| crystal | symmetry | system | method | net magnetic moment [μB per atom] |
|---|---|---|---|---|
| tetragonal In3NiMn2 | P4/mmm | - | BLYP | 0.99 |
| BaSrCrSnO6 | F-43m | +1.5% biaxial strain in the (001) plane | r2SCAN | 0.20 |
| cubic RhSrBa2Se6 | Fm-3m | - | LAK | 0.28 |
| trigonal Al3Fe2 | P-3m1 | on the lattice of Fe2Ga3 | HSE06 | 0.92 |